compound & space group & system & functional & remark & result \\
\hline
(001)-oriented monoclinic HfO2 on amorphous SiO2 & - & Hf atom (bonded to 6 O at 1.93 to 2.23 Å and 1 H at 2.10 Å; bonded to the added H; 1.3 Å into the monoclinic HfO2 from the interface) at interstitial H (charge -1; 0.5 Å into the amorphous SiO2 from the interface) in a stack & PBEsol ΔSCF on HSE06 geometries & atoms' shifts narrowly missed their lab check; one small model of the interface; the frozen core made Hf's shifts 21% too large in test molecules & Hf 4f chemical shift relative to the same atom in the absence of the defect -0.95 eV; contribution of initial-state effects to the hafnium 4f XPS shift compared with the same atom without the defect -0.88 eV; final-state contribution to the Hf 4f core-level shift relative to the same atom without the defect -0.07 eV \\
monoclinic HfO2(010) between TiN(001) electrodes with 3.7 more O per nm² & - & Hf atom (bonded to 7 O at 2.15 to 2.28 Å and 1 N at 2.19 Å; bonded to the added N; 3.1 Å into the monoclinic HfO2(010) from the electrode's outer plane) at N on O's site (2.1 Å into the monoclinic HfO2(010) from the electrode's outer plane) in a stack & LAK ΔSCF on r2SCAN geometries & atoms' shifts narrowly missed their lab check; one small model of the interface; without the defect, a final state screened by an electron from the metal, up to 1 eV under the poorly screened one; the frozen core made Hf's shifts 21% too large in test molecules & Hf 4f chemical shift relative to the same atom in the absence of the defect -0.21 eV \\
HfO2/nitrided SiO2 on Si(001) & - & Hf atom (bonded to 5 O at 1.97 to 2.29 Å and 1 N at 2.25 Å; 2.1 Å into the amorphous HfO2 from the SiO2/HfO2 interface nearest the channel's upper face) in a stack & r2SCAN ΔSCF on HSE06 geometries & atoms' shifts narrowly missed their lab check; one small model of the interface; a final state kept from drawing electrons into an empty level; the frozen core made Hf's shifts 21% too large in test molecules & Hf 4f BE shift (reference: mean peak position inside the amorphous HfO2 film) -0.51 eV \\
alpha-Al2O3 & R-3c & Hf on Al's site next to Y on Al's site, charge +1, atom: Hf with 6 O at 1.99 to 2.09 Å, part of the defect & r2SCAN ΔSCF & such values missed their lab check, which had only other elements; the frozen core may make Hf's shifts 10 to 20% too large & ΔE_B(Hf 4f) relative to Hf_Al (q = +1) -0.20 eV; initial-state term of ΔE_B(Hf 4f) (reference: Hf on the Al site, defect charge +1) -0.19 eV; Hf 4f XPS shift due to final-state effects (referenced to hafnium substituting for aluminum in the +1 charge state) -0.01 eV \\
(001) silicon with Hf0.5Zr0.5O2 over an interlayer of SiO2 & - & Hf atom (bonded to 5 O at 1.91 to 2.21 Å and 1 H at 2.35 Å; bonded to the added H; 2.9 Å into the amorphous Hf0.5Zr0.5O2 from the SiO2/Hf0.5Zr0.5O2 interface nearest the channel's lower face) at interstitial H (charge -1; 4.7 Å into the amorphous Hf0.5Zr0.5O2 from the SiO2/Hf0.5Zr0.5O2 interface nearest the channel's lower face) in a stack & HSE06 ΔSCF & atoms' shifts narrowly missed their lab check; one small model of the interface; a final state kept from drawing electrons into an empty level; the frozen core made Hf's shifts 21% too large in test molecules & Hf 4f BE shift (reference: mean peak position inside the amorphous Hf0.5Zr0.5O2, defect absent) -0.10 eV \\
amorphous HfO2 on monolayer WS2 & - & Hf atom (bonded to 6 O at 2.02 to 2.46 Å; 2.1 Å from the defect's centre; 2.0 Å into the amorphous HfO2 from the interface) at an O dangling bond (backed by one Hf) (charge -1; 2.0 Å into the amorphous HfO2 from the interface) in a stack & HSE06 ΔSCF on HSE06+D3(BJ) geometries & atoms' shifts narrowly missed their lab check; one small model of the interface; the frozen core made Hf's shifts 21% too large in test molecules & Hf 4f chemical shift relative to the same atom in the absence of the defect -0.22 eV \\
non-crystalline HfO2 layer over a non-crystalline In3GaZn2O8 underlayer & - & Hf atom (bonded to 6 O at 1.96 to 2.41 Å; 2.1 Å from the defect's centre; 5.2 Å into the amorphous HfO2 from the other interface) at an O vacancy (charge 0; 5.5 Å into the amorphous HfO2 from the interface) in a stack & r2SCAN ΔSCF on HSE06 geometries & atoms' shifts narrowly missed their lab check; one small model of the interface; the frozen core made Hf's shifts 21% too large in test molecules & Hf 4f chemical shift relative to the same atom in the absence of the defect -0.56 eV \\
monoclinic HfO2 & P21/c & F on O's site next to Lu on Hf's site, charge 0, on the O site with 3 Hf at 2.04 to 2.14 Å, atom: Hf with 6 O at 2.03 to 2.22 Å and 1 F at 2.11 Å, 2.1 Å from the defect & HSE06 ΔSCF on r2SCAN geometries & such values missed their lab check, which had only other elements; the frozen core may make Hf's shifts 10 to 20% too large & change in hafnium 4f binding energy from its perfect-crystal value 0.30 eV \\
non-crystalline HfO2 layer over a non-crystalline InGaZn4O7 underlayer & - & Hf atom (bonded to 5 O at 2.02 to 2.31 Å and 1 Ga at 3.13 Å; 2.0 Å from the defect's centre; 0.3 Å into the amorphous HfO2 from the interface) at an O vacancy (charge 0; 0.6 Å into the amorphous InGaZn4O7 from the interface) in a stack & r2SCAN ΔSCF on HSE06 geometries & atoms' shifts narrowly missed their lab check; one small model of the interface; the frozen core made Hf's shifts 21% too large in test molecules & Hf 4f BE shift (reference: mean peak position inside the amorphous HfO2, defect absent) -0.04 eV \\